O2 adsorbed on Ru(10-11) | RPBE//rev-vdW-DF2 (remark: the same calculation in rev-vdW-DF2 missed its lab check on binding energies; some starts fell apart, so it may be short-lived) | Gibbs adsorption energy within the harmonic approximation at 200 °C and 10 Pa: -0.59 eV | Gibbs adsorption energy within the harmonic approximation at 300 °C and 10 Pa: -0.35 eV | Gibbs adsorption energy within the harmonic approximation at 400 °C and 10 Pa: -0.11 eV
C2H2 adsorbed on Al/Ir-terminated IrAl(110) | RPBE//rev-vdW-DF2 (remark: the same calculation in rev-vdW-DF2 missed its lab check on binding energies) | Gibbs adsorption energy within the harmonic approximation at 200 °C and 10 Pa: -0.79 eV | Gibbs adsorption energy within the harmonic approximation at 300 °C and 10 Pa: -0.53 eV | Gibbs adsorption energy within the harmonic approximation at 400 °C and 10 Pa: -0.27 eV
Ti(N(CH3)2)3Cp adsorbed on Si-terminated C54-TiSi2(111) | r²SCAN+rVV10//rev-vdW-DF2 (remark: the same calculation in rev-vdW-DF2 missed its lab check on binding energies) | Gibbs adsorption energy within the harmonic approximation at 200 °C and 10 Pa: 0.31 eV | Gibbs adsorption energy within the harmonic approximation at 300 °C and 10 Pa: 0.64 eV | Gibbs adsorption energy within the harmonic approximation at 400 °C and 10 Pa: 0.96 eV
BCl<sub>3</sub> on Mo(321) | r²SCAN+rVV10//rev-vdW-DF2 (remark: the same calculation in rev-vdW-DF2 missed its lab check on binding energies; some starts fell apart, so it may be short-lived) | Gibbs adsorption energy within the harmonic approximation at 200 °C and 10 Pa: -1.44 eV | Gibbs adsorption energy within the harmonic approximation at 300 °C and 10 Pa: -1.19 eV | Gibbs adsorption energy within the harmonic approximation at 400 °C and 10 Pa: -0.95 eV
O2 adsorbed on Si-terminated tetragonal MoSi2(112) | RPBE//rev-vdW-DF2 (remark: the same calculation in rev-vdW-DF2 missed its lab check on binding energies; the surface itself rearranges; some starts fell apart, so it may be short-lived) | Gibbs adsorption energy within the harmonic approximation at 200 °C and 10 Pa: -0.45 eV | Gibbs adsorption energy within the harmonic approximation at 300 °C and 10 Pa: -0.20 eV | Gibbs adsorption energy within the harmonic approximation at 400 °C and 10 Pa: 0.04 eV
Cl atom adsorbed on the Al/Co-terminated (110) surface of CoAl | RPBE//rev-vdW-DF2 (remark: the same calculation in rev-vdW-DF2 missed its lab check on binding energies) | Gibbs adsorption energy within the harmonic approximation at 200 °C and 10 Pa: -2.23 eV | Gibbs adsorption energy within the harmonic approximation at 300 °C and 10 Pa: -2.02 eV | Gibbs adsorption energy within the harmonic approximation at 400 °C and 10 Pa: -1.81 eV
NH<sub>3</sub> adsorbate on RuAl(100), Al-terminated | r²SCAN+rVV10//rev-vdW-DF2 (remark: the same calculation in rev-vdW-DF2 missed its lab check on binding energies) | Gibbs adsorption energy within the harmonic approximation at 200 °C and 10 Pa: 0.12 eV | Gibbs adsorption energy within the harmonic approximation at 300 °C and 10 Pa: 0.33 eV | Gibbs adsorption energy within the harmonic approximation at 400 °C and 10 Pa: 0.54 eV
Ni(PF<sub>3</sub>)<sub>4</sub> adsorbate on Ni-terminated δ-Ni<sub>2</sub>Si(100) (lattice axes b < a < c) | rev-vdW-DF2 (remark: this method missed its lab check on binding energies; some starts fell apart, so it may be short-lived) | Gibbs adsorption energy within the harmonic approximation at 200 °C and 10 Pa: 0.82 eV | Gibbs adsorption energy within the harmonic approximation at 300 °C and 10 Pa: 1.10 eV | Gibbs adsorption energy within the harmonic approximation at 400 °C and 10 Pa: 1.38 eV
AlHF2 adsorbed on Rh(111) | rev-vdW-DF2 (remark: this method missed its lab check on binding energies; a bond is so stretched that an adsorbate may be little more than its pieces) | Gibbs adsorption energy within the harmonic approximation at 200 °C and 10 Pa: -1.13 eV | Gibbs adsorption energy within the harmonic approximation at 300 °C and 10 Pa: -0.89 eV | Gibbs adsorption energy within the harmonic approximation at 400 °C and 10 Pa: -0.65 eV
cyclo[C(CH2CH3)CH2CH2CH2CH] adsorbed on Ni/Si-terminated NiSi(010) (axes b < a < c) | rev-vdW-DF2 (remark: this method missed its lab check on binding energies) | Gibbs adsorption energy within the harmonic approximation at 200 °C and 10 Pa: -0.49 eV | Gibbs adsorption energy within the harmonic approximation at 300 °C and 10 Pa: -0.19 eV | Gibbs adsorption energy within the harmonic approximation at 400 °C and 10 Pa: 0.10 eV
AlH(N(CH<sub>3</sub>)<sub>2</sub>)2/RhAl(110) (Al/Rh-terminated) | rev-vdW-DF2 (remark: this method missed its lab check on binding energies) | Gibbs adsorption energy within the harmonic approximation at 200 °C and 10 Pa: -1.81 eV | Gibbs adsorption energy within the harmonic approximation at 300 °C and 10 Pa: -1.50 eV | Gibbs adsorption energy within the harmonic approximation at 400 °C and 10 Pa: -1.19 eV
cyclo-[CH(SiCl<sub>3</sub>)CHCHCHCH] on Si-terminated Mo<sub>3</sub>Si(110) | rev-vdW-DF2 (remark: this method missed its lab check on binding energies) | Gibbs adsorption energy within the harmonic approximation at 200 °C and 10 Pa: 0.59 eV | Gibbs adsorption energy within the harmonic approximation at 300 °C and 10 Pa: 0.88 eV | Gibbs adsorption energy within the harmonic approximation at 400 °C and 10 Pa: 1.17 eV